Computed values

With DFT (r2SCAN), we obtain for an O atom (bonded to 2 In and 1 Ga; 1.87 Å from the defect) at interstitial H (charge -1; as a hydroxyl; nearest metals In at 2.5 Å, Ga at 2.6 Å, In at 2.6 Å, In at 2.7 Å and In at 3.3 Å) in amorphous In-Ga oxide (In:Ga = 2:1) (remark: such values missed their lab check; a learned potential made the glass; metals trap two of the electrons, and in HSE06 such forms are almost never as stable as charge +1) a ¹⁷O quadrupolar coupling constant C_Q of 5.16 MHz and an EFG asymmetry parameter η of 0.27. Calculations on an O atom (neighbours Ga at 1.87 Å (which has 4 O), Ga at 1.88 Å (5 O), Ga at 1.89 Å (4 O); 2.45 Å from the defect) at an O vacancy (charge 0; the missing O was bonded to 2 Ga and 1 Zn; nearest metals Ga at 1.3 Å, Zn at 1.8 Å, Ga at 2.4 Å, Ga at 2.9 Å and Zn at 3.5 Å) in amorphous Ga-Zn-O with Ga:Zn = 5:1 with HSE06 on r2SCAN geometries (remark: such values missed their lab check; a learned potential made the glass) yield a ¹⁷O quadrupolar coupling constant C_Q of 5.17 MHz and an EFG asymmetry parameter η of 0.52. Calculations on an O atom (bonded to 3 Ga; 3.98 Å from the defect) at an O vacancy (charge +2; the missing O was bonded to 1 In and 2 Ga; nearest metals In at 1.8 Å, Ga at 2.2 Å, Ga at 2.5 Å, In at 3.2 Å and Ga at 3.5 Å) in In-Ga-Zn oxide (amorphous, 1:4:1 metal atomic ratio) with HSE06 on r2SCAN geometries (remark: such values missed their lab check; a learned potential made the glass; includes a lasting rearrangement of the glass) yield a ¹⁷O quadrupolar coupling constant C_Q of 5.69 MHz. Calculations on an O atom (bonded to 1 In and 2 Ga; 3.78 Å from the defect) at interstitial H (charge -1; as H on metal; nearest metals In at 1.9 Å, Ga at 1.9 Å, Zn at 2.0 Å, Ga at 3.1 Å and Ga at 3.3 Å) in amorphous In-Ga-Zn oxide (In:Ga:Zn = 1:3:2) with LAK on r2SCAN geometries (remark: such values missed their lab check; a learned potential made the glass; usually not the lowest form at this charge) yield a ¹⁷O quadrupolar coupling constant C_Q of 4.99 MHz. Calculations on an O atom (bonded to 4 Zn; 3.62 Å from the defect) at interstitial H (charge -1; as H on metal; nearest metals Zn at 1.7 Å, Zn at 2.0 Å, In at 2.0 Å, In at 2.8 Å and Zn at 3.3 Å) in amorphous In-Zn oxide (In:Zn = 1:2) with LAK on r2SCAN geometries (remark: such values missed their lab check; a learned potential made the glass; it may ionize in a larger cell; usually not the lowest form at this charge) yield a ¹⁷O quadrupolar coupling constant C_Q of 1.91 MHz. With LAK on r2SCAN geometries, we obtain for an O atom (bonded to 3 In and 1 Ga; 3.74 Å from the defect) at an O vacancy holding two H (charge 0; as two H on metals; the missing O was bonded to 2 Ga and 1 Zn; nearest metals Zn at 1.7 Å, Ga at 1.9 Å, Ga at 2.1 Å, Ga at 3.1 Å and Zn at 3.3 Å) in In-Ga-Zn oxide (amorphous, 1:2:1 metal atomic ratio) (remark: such values missed their lab check; a learned potential made the glass) a ¹⁷O quadrupolar coupling constant C_Q of 1.53 MHz. With LAK on r2SCAN geometries, we obtain for an O atom (bonded to 4 Zn; 3.81 Å from the defect) at an O vacancy (charge +2; the missing O was bonded to 1 Ga and 2 Zn; nearest metals Zn at 2.4 Å, Ga at 2.4 Å, Zn at 3.0 Å, Zn at 3.2 Å and Zn at 3.5 Å) in amorphous Ga-Zn oxide (Ga:Zn = 1:2) (remark: such values missed their lab check; a learned potential made the glass) a ¹⁷O quadrupolar coupling constant C_Q of 4.28 MHz. With LAK on r2SCAN geometries, we obtain for an O atom (bonded to 2 In and 1 Ga; 3.92 Å from the defect) at an O vacancy (charge +2; the missing O was bonded to 2 In and 2 Ga; nearest metals Ga at 1.7 Å, Ga at 2.2 Å, In at 2.5 Å, In at 2.9 Å and Ga at 3.1 Å) in amorphous In-Ga oxide (In:Ga = 1:5) (remark: such values missed their lab check; a learned potential made the glass; includes a lasting rearrangement of the glass) a ¹⁷O quadrupolar coupling constant C_Q of 3.61 MHz. Calculations on an O atom (bonded to 3 In and 1 Zn; 3.40 Å from the defect) at interstitial H (charge -1; as H on metal; nearest metals In at 1.9 Å, In at 2.0 Å, Ga at 2.7 Å, In at 3.1 Å and Zn at 3.2 Å) in amorphous In-Ga-Zn oxide (In:Ga:Zn = 2:3:1) with LAK on r2SCAN geometries (remark: such values missed their lab check; a learned potential made the glass; usually not the lowest form at this charge; includes a lasting rearrangement of the glass; the sign means little, as η is near 1) yield a ¹⁷O quadrupolar coupling constant C_Q of -1.84 MHz. Calculations on an O atom (bonded to 3 In and 1 Zn at 1.97 to 2.34 Å) in amorphous In-Ga-Zn oxide (In:Ga:Zn = 10:1:1) (defect-free, quenched sample 6) with r2SCAN with semicore states (remark: such values missed their lab check; a learned potential made the glass; the sign means little, as η is near 1) yield a ¹⁷O quadrupolar coupling constant C_Q of -1.74 MHz. With DFT (r2SCAN), we obtain for an O atom (bonded to 3 In and 1 Ga; 3.08 Å from the defect) at interstitial H (charge -1; as a hydroxyl; nearest metals Zn at 2.3 Å, In at 2.5 Å, Zn at 2.5 Å, In at 2.7 Å and In at 3.0 Å) in In-Ga-Zn oxide (amorphous, 3:1:1 metal atomic ratio) (remark: such values missed their lab check; a learned potential made the glass; metals trap two of the electrons, and in HSE06 such forms are almost never as stable as charge +1) a ¹⁷O quadrupolar coupling constant C_Q of -1.60 MHz and an EFG asymmetry parameter η of 0.26. With LAK on r2SCAN geometries, we obtain for an O atom (bonded to 3 In; 3.72 Å from the defect) at an O vacancy holding two H (charge 0; as two H on metals; the missing O was bonded to 3 In and 1 Zn; nearest metals In at 2.0 Å, In at 2.1 Å, Zn at 2.5 Å, In at 2.6 Å and Zn at 3.2 Å) in In-Ga-Zn oxide (amorphous, 2:1:3 metal atomic ratio) (remark: such values missed their lab check; a learned potential made the glass) a ¹⁷O quadrupolar coupling constant C_Q of 5.15 MHz. With DFT (r2SCAN), we obtain for an O atom (bonded to 2 In and 1 Ga; 3.22 Å from the defect) at interstitial H (charge -1; as H on metal; nearest metals In at 1.8 Å, In at 2.2 Å, Ga at 3.0 Å, Zn at 3.6 Å and In at 3.7 Å) in In-Ga-Zn oxide (amorphous, 3:2:1 metal atomic ratio) (remark: such values missed their lab check; a learned potential made the glass; usually not the lowest form at this charge; includes a lasting rearrangement of the glass) a ¹⁷O quadrupolar coupling constant C_Q of 5.24 MHz and an EFG asymmetry parameter η of 0.20. With r2SCAN with semicore states, we obtain for an O atom (bonded to 4 Zn at 1.90 to 2.09 Å) in In-Ga-Zn oxide (amorphous, 1:1:4 metal atomic ratio) (no defects, quench #5) (remark: such values missed their lab check; a learned potential made the glass) a ¹⁷O quadrupolar coupling constant C_Q of -2.27 MHz. With HSE06 on r2SCAN geometries, we obtain for an O atom (bonded to 3 In; 2.98 Å from the defect) at interstitial H (charge -1; as a hydroxyl; nearest metals In at 2.5 Å, In at 2.5 Å, In at 2.5 Å, Ga at 2.9 Å and Ga at 3.1 Å) in amorphous In-Ga-O with In:Ga = 1:2 (remark: such values missed their lab check; a learned potential made the glass; metals trap two of the electrons, and in HSE06 such forms are almost never as stable as charge +1; includes a lasting rearrangement of the glass) a ¹⁷O quadrupolar coupling constant C_Q of 5.32 MHz. Calculations on an O atom (bonded to 3 Ga; 3.58 Å from the defect) at an O vacancy with one H 4.0 Å away (charge -1; as H on metal; the missing O was bonded to 2 In and 2 Zn; the metals nearest to the vacant site are In at 1.3 Å, In at 1.7 Å, In at 2.8 Å, Zn at 3.8 Å and Ga at 3.8 Å) in In-Ga-Zn oxide (amorphous, 3:1:2 metal atomic ratio) with LAK on r2SCAN geometries (remark: such values missed their lab check; a learned potential made the glass; metals trap two of the electrons, and in HSE06 such forms are almost never as stable as charge +1) yield a ¹⁷O quadrupolar coupling constant C_Q of 5.53 MHz. Calculations on an O atom (bonded to 2 In and 1 Zn at 2.04 to 2.18 Å) in amorphous In-Zn-O with In:Zn = 2:1 (no defects, quench #4) with r2SCAN with semicore states (remark: such values missed their lab check; a learned potential made the glass) yield a ¹⁷O quadrupolar coupling constant C_Q of 3.79 MHz. Calculations on an O atom (bonded to 1 Ga and 2 Zn at 1.82 to 1.91 Å) (the higher in coupling of 2 such) in amorphous Ga-Zn oxide (Ga:Zn = 2:1) (defect-free, quenched sample 4) with r2SCAN with semicore states (remark: such values missed their lab check; a learned potential made the glass) yield a ¹⁷O quadrupolar coupling constant C_Q of 5.85 MHz. Calculations on an O atom (bonded to 1 Ga and 3 Zn; 3.74 Å from the defect) at interstitial H (charge -1; as a hydroxyl; nearest metals Zn at 2.4 Å, Zn at 2.5 Å, Zn at 2.5 Å, Zn at 2.6 Å and Ga at 2.8 Å) in amorphous Ga-Zn-O with Ga:Zn = 1:5 with DFT (r2SCAN) (remark: such values missed their lab check; a learned potential made the glass; metals trap two of the electrons, and in HSE06 such forms are almost never as stable as charge +1; includes a lasting rearrangement of the glass) yield a ¹⁷O quadrupolar coupling constant C_Q of -1.89 MHz and an EFG asymmetry parameter η of 0.57. With LAK on r2SCAN geometries, we obtain for an O atom (bonded to 3 Ga at 1.84 to 2.07 Å) in amorphous Ga2O3 (defect-free, quenched sample 7) (remark: such values missed their lab check; a learned potential made the glass) a ¹⁷O quadrupolar coupling constant C_Q of 5.30 MHz. Calculations on an O atom (bonded to 4 In; 3.17 Å from the defect) at an O vacancy with one H 2.3 Å away (charge -1; as H on metal; the missing O was bonded to 1 In and 2 Zn; the metals nearest to the vacant site are Zn at 1.5 Å, Zn at 1.6 Å, In at 1.8 Å, In at 3.0 Å and In at 3.7 Å) in amorphous In-Zn-O with In:Zn = 5:1 with HSE06 on r2SCAN geometries (remark: such values missed their lab check; a learned potential made the glass; it may ionize in a larger cell; metals trap two of the electrons, and in HSE06 such forms are almost never as stable as charge +1) yield a ¹⁷O quadrupolar coupling constant C_Q of 1.83 MHz. Calculations on an O atom (bonded to 3 In; 2.47 Å from the defect) at interstitial H (charge -1; as H on metal; nearest metals In at 1.8 Å, In at 2.2 Å, In at 2.5 Å, Ga at 3.0 Å and Ga at 3.2 Å) in amorphous In-Ga-O with In:Ga = 1:1 with DFT (r2SCAN) (remark: such values missed their lab check; a learned potential made the glass; usually not the lowest form at this charge) yield a ¹⁷O quadrupolar coupling constant C_Q of 4.72 MHz and an EFG asymmetry parameter η of 0.41. With HSE06 on r2SCAN geometries, we obtain for an O atom (bonded to 2 In and 2 Zn; 3.54 Å from the defect) at an O vacancy (charge +2; the missing O was bonded to 1 In, 1 Ga and 1 Zn; nearest metals In at 2.3 Å, Zn at 2.7 Å, Zn at 2.7 Å, Ga at 3.2 Å and Ga at 3.4 Å) in amorphous In-Ga-Zn oxide (In:Ga:Zn = 4:2:3) (remark: such values missed their lab check; a learned potential made the glass; includes a lasting rearrangement of the glass) a ¹⁷O quadrupolar coupling constant C_Q of -3.75 MHz. With HSE06 on r2SCAN geometries, we obtain for an O atom (bonded to 3 In and 1 Ga; 3.83 Å from the defect) at interstitial H (charge +1; as a hydroxyl; nearest metals In at 2.7 Å, In at 2.7 Å, In at 2.8 Å, In at 2.9 Å and In at 3.0 Å) in amorphous In-Ga-O with In:Ga = 3:1 (remark: such values missed their lab check; a learned potential made the glass; includes a lasting rearrangement of the glass; the sign means little, as η is near 1) a ¹⁷O quadrupolar coupling constant C_Q of 2.89 MHz.